amorphous indium-zinc oxide (5:1 In:Zn), In atom (bonded to 5 O and 1 H; to 6 O without the defect; 2.32 Å from the defect) at an O vacancy holding two H (charge 0; as two H on metals; the missing O was bonded to 3 In; nearest metals In at 2.0 Å, In at 2.3 Å, In at 2.5 Å, Zn at 2.9 Å and In at 3.4 Å) | HSE06 on r2SCAN geometries (remark: such values missed their lab check, which had only other elements; a learned potential made the glass) | ¹¹⁵In quadrupole coupling C_Q (eQV_zz/h): -318 MHz
orthorhombic Si2CN4 (silicon carbodiimide nitride) in Aea2, Ta(Si) | HSE06 (remark: spin-orbit coupling matters here, and is left out; less sure for a partly filled d or f shell; a charge may not be stable; the carriers may be the host's own; the host's gap may be too narrow; this method missed its lab check) | (−/2−) double acceptor level above the valence band: 4.42 eV | (−/2−) double acceptor level below the conduction band: 1.36 eV
bulk AlP (F-43m) in which 1.56% of the phosphorus sites are occupied by sulfur (impurity density 3.8×10²⁰ cm⁻³), periodic dopants in the neutral charge state, lattice vectors of the r2SCAN-relaxed undoped host, spin-orbit effects omitted | r²SCAN (remark: the same calculation in HSE06 missed its lab check) | EF − EV: 2.155 eV | optical (conductivity) effective mass of electrons: 0.387 mₑ | unscreened plasma energy ħω_p: 1.16 eV
amorphous In-Ga oxide (In:Ga = 1:5), 60 Ga atoms, defect-free, quenched sample 4 | LAK on r2SCAN geometries (remark: such values missed their lab check; a learned potential made the glass) | mean absolute ⁷¹Ga quadrupolar coupling constant C_Q over all sites: 18.7 MHz | mean gallium-71 quadrupolar coupling magnitude C_Q for the 36 atoms with 4 oxygen nearest neighbours: 19.1 MHz | mean gallium-71 quadrupolar coupling magnitude C_Q for the 23 atoms with 5 oxygen nearest neighbours: 18.5 MHz
4H-SiC(11-20)/SiO2 interface structure, O atom (bonded to 3 Si at 1.76 to 1.86 Å; 3.6 Å from the defect's centre; 3.5 Å into the amorphous SiO2 from the interface) at an O vacancy (charge +2; 2.0 Å into the amorphous SiO2 from the interface) in a stack | HSE06 (remark: one small model of the interface; atoms move off their sites) | O IAO charge (ground state): -0.82 e
non-crystalline In–Ga–Zn oxide with [In]:[Ga]:[Zn] = 1:1:2, O atom (bonded to 1 Ga and 2 Zn; 3.93 Å from the defect) at interstitial H (charge +1; as a hydroxyl; nearest metals Ga at 2.4 Å, Zn at 2.5 Å, Ga at 2.7 Å, Zn at 2.8 Å and In at 2.9 Å) | r²SCAN (remark: not checked against measurements; a learned potential made the glass; without the cell's charged background, about 0.2 eV higher per unit of positive charge; with the core hole its sign may differ) | initial-state ΔBE(O 1s) vs. the O mean in the defect-free film: -0.18 eV | ΔEB(O 1s, initial state) with respect to the same site in the defect-free cell: 0.05 eV
non-crystalline In–Ga–Zn oxide with [In]:[Ga]:[Zn] = 3:2:1, O atom (bonded to 2 In and 1 Ga; 3.78 Å from the defect) at an O vacancy (charge 0; the missing O was bonded to 2 In, 1 Ga and 1 Zn; nearest metals In at 1.7 Å, Ga at 1.8 Å, Zn at 2.2 Å, In at 2.4 Å and In at 3.4 Å) | LAK on r2SCAN geometries (remark: such values missed their lab check; a learned potential made the glass) | oxygen-17 quadrupolar coupling C_Q: 4.45 MHz
clean Cu(111) surface, band of the bend of CH bonded to two C and Ru (the 2nd highest in wavenumber of 6 such; one mode per cell) at the reacting site after the step RuCp2 → Ru(C5H5)* + C5H5*, computational cell 0.9 nm² in area | rev-vdW-DF2 (remark: not checked against measurements; the product may have lower forms) | IR intensity per cell from the dynamic dipole normal to the surface: 0.0 km/mol
pre-reactive complex for the protonolysis reaction PtCl2(CO)2 + CH3CH2OH → Pt(CH3CH2O)Cl(CO)2 + HCl in the gas phase, spin singlet | ωB97X-D3(BJ) | separation of the hydrogen and chlorine atoms between which the reaction forms a bond: 2.58 Å | Mayer bond order of the H–Cl bond formed in the reaction: 0.04
bare Ti(0001), surface Ti atom (bonded to H and 9 Ti; 0.1 Å below the adsorbate-free surface's top heavy atom; one of 2 alike) beside reacted SiMe3Cl (split into C3H7Si (on Ti), 2 × H (on Ti) and Cl (on Ti)), coverage 0.84 per nm² | r2SCAN+rVV10 (remark: other products may be lower) | r(Ti-H): 1.87 Å | minimum Ti–Ti bond length: 2.68 Å | length of the longest titanium–titanium bond: 3.06 Å
bare Ni(111) surface, ordered monolayer of the carboxylic acid C12H24O3 (R-COOH → RCOO* + ½ H2, R = 11-hydroxyundecyl) | optB88-vdW on rev-vdW-DF2 geometries (remark: not checked against measurements; a small difference, which magnifies errors) | reaction energy ΔEr per molecule inserted into the monolayer (from 3.85 to 4.81 molecules/nm², negative if downhill): -2.4 eV | reaction energy ΔEr per molecule inserted into the monolayer (from 4.81 to 5.50 molecules/nm², negative if downhill): -2.2 eV
In-for-P substitution near the interface of Al2O3 with In-terminated InP(001), 7.8 Å into the InP from interface 2, the lower cation-terminated (001) face of InP against Al2O3, at a site bonded to 4 In | HISS (remark: one site in one model; a metastable level in HSE06; includes a wider rearrangement of the stack; the same calculation in HSE06 missed its lab check) | +3/+2 trap level above the InP valence band edge: 0.12 eV
an N vacancy near the interface of SiO2 on Si3N4 (model 2), 2.2 Å into the amorphous Si3N4 from interface 2, at a site bonded to 3 Si, Fermi level at the VBM of amorphous Si3N4, against N2 molecules | HISS (remark: one site in one model; the defect moves or rebonds away from this site; not checked against measurements) | formation energy, charge state -3: 17.13 eV
SiH2Cl2 on Cl-precovered (5.7 nm⁻²) Ni-terminated δ-Ni2Si(100), b<a<c, slab area 1.05 × 10⁻¹⁴ cm² per cell | rev-vdW-DF2 (remark: this method missed its lab check on clean surfaces; the layer rearranges into a higher form than its reference, and a lower one may exist; it may split as it lands) | ΔE_ads relative to the clean surface (positive = weaker adsorption): 0.56 eV
TiN(001)/a-SiO2/TiN(001) (+1.7 O/nm²), O atom (bonded to 2 Si at 1.61 to 1.66 Å with an angle of 134°; 2.6 Å from the defect's centre; 3.7 Å into the amorphous SiO2 from the electrode's outer plane) at an O vacancy (3.9 Å into the amorphous SiO2 from the electrode's outer plane) in a stack | r2SCAN ΔSCF (remark: atoms' shifts narrowly missed their lab check; one small model of the interface) | O 1s core-level shift relative to the same atom in the defect-free structure: -0.34 eV
isolated Co atom on Ir(111) precovered with 1/4 monolayer of C | RPBE (remark: not checked against measurements; the added element's arrangement is assumed) | adatom migration barrier for hopping in the most favourable direction: 1.457 eV
nitrogen-vacancy–oxygen complex near the interface of Si3N4-capped polar GaN, 1.4 Å into amorphous Si3N4 from interface 2 (N face, (000-1), of GaN) | HSE06 (remark: one site in one model; a metastable level; this method missed its lab check) | 0/-1 trap level above the GaN valence band edge: 1.39 eV
cubic RuAl (ruthenium aluminide) in Pm-3m, pair of Cu atoms, each substituting for Ru,, CsCl-type lattice, 108-site supercell, 5.19 Å apart on sites 5.17 Å apart, with 1 host neighbour(s) in common | r²SCAN (remark: not checked against measurements) | binding energy (positive for attraction): -0.019 eV
bare hexagonal La2O3(0001), ligand transfer O* + Hacac → O-H* + acac*, which hands acac to a top La atom (originally bonded to 6 O), 1.20 nm² cell | r2SCAN+rVV10 | ZPVE correction to the activation barrier from the adsorbed state: -0.03 eV | zero-point contribution to the energy of the transition state above the separated reactants: -0.02 eV | ZPE correction to E_ads before reaction: 0.01 eV | ΔZPE of reaction (separated reactants → product): 0.01 eV
gaseous VO(OiPr)2, name: diisopropoxooxovanadium | binary-encounter-Bethe (BEB) theory on G0W0 levels//ωB97X-D3(BJ) (remark: not checked against measurements) | peak total electron-impact ionisation cross-section: 26.0 Å² | electron energy at the peak of the ionisation cross section: 82 eV
amorphous indium-zinc oxide (1:2 In:Zn), O atom (bonded to 2 In and 2 Zn; 3.47 Å from the defect) at an O vacancy holding one H (charge +1; as H on metal; the missing O was bonded to 1 In and 3 Zn; nearest metals Zn at 1.9 Å, Zn at 1.9 Å, In at 2.4 Å, Zn at 2.8 Å and In at 3.0 Å) | r²SCAN (remark: such values missed their lab check; a learned potential made the glass; includes a lasting rearrangement of the glass) | oxygen-17 quadrupolar coupling C_Q: 2.14 MHz | asymmetry parameter η of the electric field gradient tensor: 0.62
clean InN (11-20) facet, reaction SiH4(g) → SiH3* + H* (dissociative adsorption; SiH3 goes to the N atom and H to the In atom) at two bonded surface atoms (bare In and bare N), slab model with a 1.40 nm² lateral cell | HSE06-D3(BJ)//r2SCAN+rVV10 (remark: not checked against measurements) | energy change on going from the separated reactants to the product: -2.29 eV
2H-molybdenum diselenide, Bi(Mo) | r2SCAN+rVV10 | nearest-neighbour Bi–Se distance, charge state +1: 2.72 Å | off-centre displacement of the Bi atom at charge +1: 0.07 Å | nearest-neighbour Bi–Se distance, charge state -2: 2.75 Å | off-centre displacement of the Bi atom at charge -2: 0.15 Å
wurtzite gallium nitride in P6_3mc, Mg(Ga)–P(N) center, charge 0, spin 1/2, about C3v symmetry, nucleus: Ga with 4 N at 1.94 to 1.95 Å, 4.6 Å from the atom with the most spin, mean of 6 alike | HSE06 | nuclear quadrupole coupling constant (NQCC) of gallium-69: 2.71 MHz | ηQ: 0.21 | Voronoi atomic spin population ρ: 0.001 electrons | integrated d spin density inside the atomic PAW sphere: 0.001 electrons